DFT results

decomposition of surface-bound SiF4 to surface-bound SiF3 and fluorine adatom on Mo(321); harmonic transition-state theory on r2SCAN+rVV10//rev-vdW-DF2 (remark: the same calculation in rev-vdW-DF2 missed its lab check on barriers; the saddle is mainly another motion than the bond's breaking); log10 of the forward rate constant in s⁻¹ (200 °C): 11.2; log10 of the forward rate constant in s⁻¹ (300 °C): 11.4; log10 of the forward rate constant in s⁻¹ (400 °C): 11.5; log10 of the backward rate constant in s⁻¹ (300 °C, per site at unit coverages): -5.2; log10 of the reaction probability per collision from the gas (300 °C): -0.3
gas-phase dissociative ionization e⁻ + c-C3F6O → C2F3O (SMILES F[C]1OC1(F)F) + CF3⁺ + 2 e⁻, parent molecule: hexafluoropropylene oxide; r2SCAN-D4//ωB97X-D3(BJ); thermochemical threshold energy at 0 K: 12.98 eV
fluorinated monoclinic ZrO2(-111), with 18.0 F per nm², reaction Zr* + NH3(g) → Zr(NH3)* at a top Zr atom (originally bonded to already come out onto the surface, 6.4 Å from its site, and has 6 F), in a rebuilt form of the surface, 1.33 nm² cell; rev-vdW-DF2//r2SCAN+rVV10 (remark: not checked against measurements; includes a rearrangement of the surface; the surface has many rebuilt forms, and lower ones may exist; the surface is metastable, as it has a lower form); reaction energy of the ligand's uptake: -1.05 eV
SiClF3_ads → SiF3_ads + Cl_ads on silicon-terminated TiSi2(111) with the C54 structure; harmonic transition-state theory on rev-vdW-DF2 (remark: this method missed its lab check on barriers); log10 of the forward rate constant in s⁻¹ (200 °C): 5.0; log10 of the forward rate constant in s⁻¹ (300 °C): 6.2; log10 of the forward rate constant in s⁻¹ (400 °C): 7.1; log10 of the backward rate constant in s⁻¹ (300 °C, per site at unit coverages): 1.9; log10 of the reaction probability per collision from the gas (300 °C): -7.6
Ta(NMe2)5 adsorbed on 4H-SiC(0001), with one H on each top Si atom, undissociated, 1.02 molecules/nm²; RPBE-D3//r2SCAN+rVV10 (remark: not checked against measurements); adsorption energy (negative if bound): -0.71 eV
gaseous GaH2Et, name: ethyldihydridogallium; ωB97M-V//ωB97X-D3(BJ); change in the cation's energy on relaxing from the neutral's geometry: -0.99 eV
(100)-oriented 180° domain boundary in polar orthorhombic HfO2, space group Pca2_1, with the tetragonal pattern reversed and the polar layers shifted by half a cell; HSE06 on r2SCAN+rVV10 geometries (remark: not checked against measurements); computed band gap (of a single domain, on the supercell's k-mesh): 6.1 eV; computed band gap (with the walls, on the supercell's k-mesh): 6.0 eV; valence band edge relative to a single domain's: -0.01 eV; conduction band edge relative to a single domain's: -0.12 eV
F-loss channel forming ZrO⁻ in DEA to gaseous ZrOF; ωB97M-V//ωB97X-D3(BJ) (remark: not checked against measurements); thermochemical threshold energy at 0 K: 5.16 eV
the gas-phase dissociative ionization e⁻ + SiMe(OH)3 → SiMe(OH)2⁺ + OH + 2 e⁻; ωB97M-V//ωB97X-D3(BJ) (remark: not checked against measurements); thermochemical threshold energy at 0 K: 12.04 eV
isolated slab of 6 cation layers cleaved from bulk brookite TiO2 parallel to (100), planes indexed using lattice constants 9.2, 5.4, 5.1 Å, after adsorption of 1 H2O on each face of the 28 Å² cell; r2SCAN on r2SCAN+rVV10 geometries (remark: the same calculation in r2SCAN+rVV10 missed its lab check); surface energy (mean of both faces, relative to the crystal and free H2O at 0 K): 0.4 J/m²; energy change from the bare film (per H2O taken up, negative if favorable): -1.326 eV
bare Ru(0001) slab, Cl atom (in Cl2Mo; bonded to Mo, and to Ru of the surface; one of 2 alike) of the adsorbed product of the step MoCl3* → MoCl2* + Cl* (earlier: MoCl5 dissociates at its bond to Cl, then the fragment gives Cl to the face), coverage = 0.99/nm2; PBEsol ΔSCF on r2SCAN+rVV10 geometries (remark: not checked against measurements; the product may have lower forms); core-level Cl 2p3/2 binding-energy shift (relative to Cl bonded to H in gaseous HCl, after adding the adsorbate-free surface's work function): -3.43 eV
gas-phase reaction Ta(allyl)Cl4 → TaCl4 + allyl; a collision-limit estimate on ωB97M(2)//PBE0-D3(BJ) (remark: not checked against measurements); log10 of an upper bound on the high-pressure rate constant in s⁻¹ (200 °C): -2.1; log10 of an upper bound on the high-pressure rate constant in s⁻¹ (300 °C): 1.6; log10 of an upper bound on the high-pressure rate constant in s⁻¹ (400 °C): 4.1
(2×1) reconstruction of clean Si(001), band of the Si-C stretch of CH3 bonded to Si (mixed with the wag of SiH2 bonded to C and Ge; one mode per cell) at the reacting site after the step SiH3CH3(g) → SiH2CH3* + H* (at neighbouring atoms of two dimers in one row (bare Ge and bare Ge)), lateral cell size 2.4 nm²; rev-vdW-DF2 (remark: not checked against measurements; the product may have lower forms); infrared intensity (per cell, field normal to the surface): 7.0 km/mol
H2O_ads + O_ads → 2 OH_ads on the (211) surface of rhodium; harmonic transition-state theory on rev-vdW-DF2 (remark: this method missed its lab check on barriers; the barrier may be too low, as DFT didn't follow the whole path; a lower minimum lies just before the saddle); log10 of the forward rate constant in s⁻¹ (200 °C, per site at unit coverages): 11.5; log10 of the forward rate constant in s⁻¹ (300 °C, per site at unit coverages): 11.4; log10 of the forward rate constant in s⁻¹ (400 °C, per site at unit coverages): 11.3
a-In–Ga–Zn–O with cation ratio In:Ga:Zn = 1:2:1, O atom (neighbours Zn at 1.98 Å (which has 5 O), Ga at 2.01 Å (5 O), In at 2.18 Å (5 O), In at 2.25 Å (5 O); 2.79 Å from the defect) at an O vacancy (charge +2; the missing O was bonded to 3 In; nearest metals In at 2.3 Å, In at 2.5 Å, In at 2.7 Å, Ga at 3.3 Å and Ga at 3.9 Å), broadened by 1 eV, energy scale aligned to the experimental peak of ZnO; r2SCAN with half a core hole (remark: such values missed their lab check; a learned potential made the glass); onset of the O K-edge absorption (where the cross-section reaches 0.25 Mb): 530.82 eV; centroid of the O K-edge absorption (over 528 to 548 eV): 538.61 eV; peak energy of the O K-edge absorption (1st of 4 peaks): 535.7 eV; peak energy of the O K-edge absorption (2nd of 4 peaks): 537.8 eV; peak energy of the O K-edge absorption (3rd of 4 peaks): 540.1 eV; peak energy of the O K-edge absorption (4th of 4 peaks): 542.3 eV
a-InGaZnO4 cooled at a rate of 270 × 10¹² K/s, Ga atom (bonded to 5 O; 3.87 Å from the defect) at interstitial H (charge +1; as a hydroxyl; nearest metals Ga at 2.3 Å, Zn at 2.5 Å, Zn at 2.7 Å, In at 2.8 Å and In at 3.5 Å); LAK on r2SCAN geometries (remark: such values missed their lab check; a learned potential made the glass; includes a lasting rearrangement of the glass); quadrupole coupling C_Q of ⁷¹Ga: -13.3 MHz